Simulation summary

Task: estimate the PBE result for hcp Co [P6_3/mmc] (hexagonal close-packed starting structure).
Answer: net magnetization 1.57 μB/atom
When it is measured, the saturation moment per atom is 1.7 μB (bulk).

Q: What does GW (G₀W₀@PBE) give for cubic ZrO2 [Fm-3m]?
A: The calculated electronic band gap is 4.78 eV.
Experiment gives it a band gap of 5.8 eV (cubic fluorite, indirect).

Task: estimate the PBEsol result for CuAlCr2Te6 [R3].
Answer: net magnetization 0.51 μB/atom

Q: What does r²SCAN give for YCoGe2O7 [Cmme]?
A: The net magnetization is 0.00 μB/atom.

Task: estimate the HSE06@PBE result for Pb2ZrSnO6 [I4/m].
Answer: calculated direct band gap 3.496 eV

Q: What does MS2 give for T1-phase NaNbO3 [Cmcm] (biaxial ε∥ = -4.5%, (001) plane)?
A: The directional harmonic mean hole mass ⟨1/mh*⟩⁻¹ is 2.368 mₑ.

Task: estimate the SevenNet-0 (machine-learned potential) result for Ga3V3N8 [P-6].
Answer: shear modulus (VRH average) 22.66 GPa, Hill Young's modulus EH 63.86 GPa, elastic constant C11 139.8 GPa, elastic constant C12 107.8 GPa, elastic constant C13 88.33 GPa and elastic constant C33 211.3 GPa

Task: estimate the MACE-MPA-0 (machine-learned potential) result for Cd2MnZnTe4 [Cm].
Answer: lowest optical phonon frequency at Γ (imaginary shown as negative) 31.77 cm⁻¹